First-principles data

[DFT (LDA)] trigonal C2 Hf1 Zr2 in P3m1, no. 156: electronic density of states near the Fermi level (within about 0.2 eV) = 0.258 states/eV per atom
[DFT-HSE06] monoclinic Ag2 Hg1 Se1 Si1 Te3 in Cm, no. 8, ordered, space group Cm, 50% unlike pairs (remark: doubtful: it includes the strain energy of another functional's geometry): ΔE relative to the Cm ordered structure (67% unlike pairs) = 86.80 meV atom⁻¹
[DFT-r2SCAN] rhombohedral Ga1 Mn2 S8 V3 in R-3m, no. 166 (remark: not the ground state): calculated electronic band gap = 0.25 eV
[DFT-PBEsol] monoclinic Ca3 Ga4 Si2 in C2/m, no. 12, under uniaxial strain of +1% in the [100] direction: cell volume per atom = 21.5 Å³/atom
[DFT (LDA)] tetragonal Ag1 Cu1 Ge1 Te4 Zn1 in I-4, no. 82 (remark: doubtful: it includes the strain energy of another functional's geometry): E_form = 0.01 eV per atom
[DFT-PBEsol] rhombohedral Cd1 Pb3 Sn1 Te5 in R3m, no. 160, ordered, space group R3m, 7% unlike pairs (remark: doubtful): ΔE relative to the R3m ordered structure (29% unlike pairs) = 0.863 meV atom⁻¹
[DFT-r2SCAN] monoclinic Ge4 Ni1 Pd5 in Pm, no. 6: cell volume per atom = 15.6 Å³/atom
[PBEsol+SOC] tetragonal Co1 Mn1 Si1 in I4mm, no. 107, cell parameters taken from MnCoGe: total magnetic moment per atom = 0.96 μB per atom
[EAM (force field)] monoclinic Co3 Fe1 Ni1 in P21/m, no. 11 (remark: without LO-TO splitting): highest-frequency Γ mode without LO–TO splitting = 312 cm^-1
[BLYP] tetragonal ordered AgPdSb0.5As0.5 in P4mm, no. 99: electronic density of states near the Fermi level (within about 0.2 eV) = 0.380 states/eV per atom
[MACE-MPA-0 (machine-learned potential)] tetragonal Cl3 Cu1 Li2 in I4/mmm, no. 139: cell volume per atom = 17.1 Å³/atom
[DFT-r2SCAN] hexagonal Cu1 Lu3 Se7 Sn1 in P63, no. 173: cell volume per atom = 23.7 Å³/atom
[DFT-r2SCAN] monoclinic Au6 O7 Si2 in C2/m, no. 12: E_form = -0.95 eV per atom
[AM05] alpha-quartz GeO2 in P3121, no. 152, under uniaxial strain of -3% in the [0001] direction: electron band mass = 0.43 mₑ
[BEEF-vdW] trigonal Ba1 Lu1 O8 P2 in P-3m1, no. 164, (0001)-plane biaxial strain: +1%: cell volume per atom = 16.5 Å³/atom
[HSEsol] orthorhombic Pb3 S4 Zn1 in Pmm2, no. 25: calculated smallest direct gap = 0.984 eV
[LAK] monoclinic Sb1 Se1 Sn2 Te2 in Pm, no. 6: electronic density of states near the Fermi level (within about 0.4 eV) = 0.202 states/eV per atom
[PET-MAD-S 1.6 (machine-learned potential)] tetragonal C1 Se2 in P42/mnm, no. 136, 4 GPa, relaxed from the P41212 structure (remark: doubtful: it includes the strain energy of another functional's geometry): ΔH relative to P42/mnm = -19.14 meV atom⁻¹
[DFT-PBEsol] rhombohedral Na1 S2 Sc1 in R-3m, no. 166: static dielectric constant ε_0 = 15.5
[DFT (LDA)] Pt3PdGe4 in Pm (remark: doubtful: it includes the strain energy of another functional's geometry): E_form = -0.52 eV per atom
[MS0] Sc6ZrSnO2 in Cm: electronic density of states near the Fermi level (within about 0.2 eV) = 0.872 states/eV per atom
[PET-MAD-S 1.6 (machine-learned potential)] TaW3Cu2 in Cmmm, -3% uniaxial strain along [010]: strain energy per atom = 10.72 meV atom⁻¹, applied uniaxial stress (σ > 0 for tension) = -7.490 GPa
[DFT-r2SCAN] hexagonal Au3 Cu1 Ni8 in P-6m2, no. 187, P = 1.5 GPa: electronic density of states near the Fermi level (within about 0.4 eV) = 1.161 states/eV per atom, spin polarization near the Fermi level = -68.72 %, maximum local spin moment = 0.699 μ_B
[DFT-r2SCAN] triclinic Ba2 Co3 La1 O7 in P1, no. 1: total magnetic moment per atom = 0.61 μB per atom